Task: estimate the DFT-PBE result for the Zr₂Ag(001) surface (I4/mmm, No. 139) (18.2 Å film).
Answer: nearest-neighbor distance averaged over all atoms 3.017 Å, z_max − z_min of the slab's atomic positions 15.87 Å and minimum interatomic distance 2.996 Å

Q: What does DFT (LDA) give for the (010) surface of Zn4S3Se (Cm) (9.6 Å film)?
A: The theoretical electronic band gap is 2.34 eV.

Q: What does DFT-PBEsol give for O substituting for N (next to 4 Ti and 2 Zr) in ZrTiN2 (P4/mmm) (25% O)?
A: The density of states N(E) averaged over approximately E_F ± 0.4 eV is 0.497 states/eV per atom.

Task: estimate the DFT-PBE result for the (11-20) surface of CdGePAs (R3m) (8.1 Å film).
Answer: electron affinity (EA) 4.58 eV

Task: estimate the B3LYP result for Sn₂S₃Se (P3m1, No. 156).
Answer: theoretical maximum gap around the Fermi energy 1.720 eV and theoretical occupied-unoccupied gap 1.720 eV

Task: estimate the PET-MAD-S 1.6 (machine-learned potential) result for the (111) surface of fluorite CdF2 (Fm-3m) (6.3 Å film).
Answer: surface energy γ 0.51 J/m^2

Q: What does DFT-PBEsol give for the orthorhombic Sr₂Si(010) surface (10.3 Å film)?
A: The VBM depth below vacuum is 2.63 eV.

Task: estimate the DFT-PBE result for the (001) surface of karrooite (MgTi₂O₅) (Cmcm, No. 63) (10.1 Å film).
Answer: electron affinity (EA) 3.93 eV